B3Cu3Pt6S14Si in #17 by PBEsol => bulk modulus B0 118 GPa
NOTi6 in #163 by r2SCAN => bulk modulus B0 165 GPa
MnPd2 in Immm by r2SCAN => bulk modulus B0 151 GPa
niobium zinc nitride Nb2ZnN in #194 by PBEsol => bulk modulus B0 181 GPa
titanium nickel phosphide Ti3Ni20P6 in #160 by r2SCAN => bulk modulus B0 205 GPa
Mn2NSe in #122 by r2SCAN => bulk modulus B0 90 GPa
HfOCl2 in Immm by r2SCAN+rVV10 => bulk modulus B0 46 GPa
lithium thallium iron oxide LiTlFe4O8 in #216 by r2SCAN+U => bulk modulus B0 146 GPa
GeSSeSn in #26 by r2SCAN+rVV10 => bulk modulus B0 31 GPa
BrCl5O3Pd6 in #119 by r2SCAN => bulk modulus B0 55 GPa
ordered Rb0.75Li0.25Cl in #167 by r2SCAN+rVV10 => bulk modulus B0 19 GPa
CoAl3 in P63/mmc by r2SCAN => bulk modulus B0 140 GPa
sodium holmium fluoride Na9Ho8F33 in #1 by r2SCAN => bulk modulus B0 46 GPa
ScMo3B8 in P6/mmm by r2SCAN => bulk modulus B0 284 GPa
BaCaHgSb2 in Cmc21 by r2SCAN+rVV10 => bulk modulus B0 37 GPa
actinium cobalt niobium oxide Ac3Co2NbO9 in #14 by r2SCAN+U => bulk modulus B0 141 GPa